Calculated properties

Calculations on WC-type VC ((0001) biaxial strain, ε = -1%) with r2SCAN yield a density of states within about 0.2 eV of the Fermi level of 0.351 states/eV per atom, a mean Fermi velocity of 3.797 10⁵ m/s, a spin polarisation near the Fermi level of 4.63 %, a largest spin moment on one atom of 0.770 μB, an energy relative to the unstrained cell of 3.779 meV/atom and a mean in-plane stress, positive in tension of -6.253 GPa.

Calculations on Ni6GeSi [P4/mmm] with PBE (remark: doubtful) yield a density of states within about 0.2 eV of the Fermi level of 0.490 states/eV per atom.

With PBEsol, we obtain for PdPt [P-3m1] a density of states within about 0.2 eV of the Fermi level of 2.097 states/eV per atom and a mean Fermi velocity of 2.740 10⁵ m/s.

With PBE+D3(BJ), we obtain for S2 Se2 Sn1 Zr1 [Cm] a density of states within about 0.2 eV of the Fermi level of 0.183 states/eV per atom.

With PBEsol, we obtain for YTi3N4 [Pm-3m] a density of states within about 0.2 eV of the Fermi level of 0.422 states/eV per atom.

Calculations on As1 Au1 Cl1 Tl1 [P3m1] (external pressure of 4 GPa) with LDA yield a density of states within about 0.2 eV of the Fermi level of 0.686 states/eV per atom.

Calculations on ZrW2TiSi4 [Pmm2] (at 16 GPa) with LDA yield a density of states within about 0.2 eV of the Fermi level of 0.364 states/eV per atom.

Calculations on As2 Cd1 Sn1 [P3m1] (external pressure of 2 GPa) with LDA yield a density of states within about 0.2 eV of the Fermi level of 0.210 states/eV per atom and a mean Fermi velocity of 3.346 10⁵ m/s.

Calculations on S2 Se2 Ta1 W1 [P$\bar{6}$m2] with r2SCAN yield a density of states within about 0.2 eV of the Fermi level of 0.419 states/eV per atom.

With vdW-DF-C09, we obtain for Sc2AgTiN4 [P-6m2] a density of states within about 0.2 eV of the Fermi level of 0.197 states/eV per atom.

With SCAN, we obtain for B2 MgPd a density of states within about 0.2 eV of the Fermi level of 0.434 states/eV per atom.

With LDA, we obtain for Hf1 N2 Zr1 [P4/mmm] a density of states within about 0.2 eV of the Fermi level of 0.299 states/eV per atom and a mean Fermi velocity of 10.37 10⁵ m/s.

With r2SCAN, we obtain for Fe3 Mn1 Ni1 Pt1 [P4mm] ((001) biaxial strain, ε = -2.25%) a density of states within about 0.2 eV of the Fermi level of 0.419 states/eV per atom, a spin polarisation near the Fermi level of 0.19 % and a largest spin moment on one atom of 3.075 μB.

Calculations on N5 W3 Zr2 [R$\bar{3}$m] with PBE yield a density of states within about 0.2 eV of the Fermi level of 0.467 states/eV per atom.

Calculations on Cu3Ti-type Cu$_{3}$Sn with PBEsol yield a density of states within about 0.2 eV of the Fermi level of 0.271 states/eV per atom.

Calculations on NbN [Fm-3m] with PBEsol yield a density of states within about 0.2 eV of the Fermi level of 0.442 states/eV per atom, a mean Fermi velocity of 8.882 10⁵ m/s and an energy relative to the WC type structure of 178.2 meV/atom.

Calculations on rutile PdO$_{2}$ with revPBE yield a density of states within about 0.2 eV of the Fermi level of 0.835 states/eV per atom.

With PBEsol, we obtain for SrSn2Si2 [P-3m1] (+0.75% uniaxial strain along [0001]) (remark: doubtful) a density of states within about 0.2 eV of the Fermi level of 0.271 states/eV per atom.

Calculations on Ir1 Si2 Ti1 [P2$_{1}$/m] (under uniaxial strain of +2.25% in the [001] direction) with PBEsol yield a density of states within about 0.2 eV of the Fermi level of 0.589 states/eV per atom, an energy relative to the unstrained cell of 3.011 meV/atom and a uniaxial stress, positive in tension of 2.775 GPa.

Calculations on rock-salt InN [Fm$\bar{3}$m] (+1.5% biaxial strain parallel to (001), zero out-of-plane strain) with LDA (remark: doubtful) yield a density of states within about 0.2 eV of the Fermi level of 0.026 states/eV per atom.

Calculations on FeB-type TiSi [Pnma] (-1.5% uniaxial strain along [100]) with PBEsol yield a density of states within about 0.2 eV of the Fermi level of 0.291 states/eV per atom, an energy relative to the unstrained cell of 1.884 meV/atom and a uniaxial stress, positive in tension of -2.698 GPa.

Calculations on CdI2-type RhTe$_{2}$ ((0001) biaxial strain, ε = -1.2%) with PBE+rVV10L yield a density of states within about 0.2 eV of the Fermi level of 0.538 states/eV per atom, a mean Fermi velocity of 6.305 10⁵ m/s, an energy relative to the unstrained cell of 2.802 meV/atom and a mean in-plane stress, positive in tension of -1.581 GPa.

Calculations on α-WP$_{2}$ ((001) biaxial strain, ε = -1.5%) with PBEsol yield a density of states within about 0.2 eV of the Fermi level of 0.263 states/eV per atom.

Calculations on Al1 Ga3 [I4/mmm] (external pressure of 8 GPa) with PBE yield a density of states within about 0.2 eV of the Fermi level of 0.394 states/eV per atom and a mean Fermi velocity of 14.84 10⁵ m/s.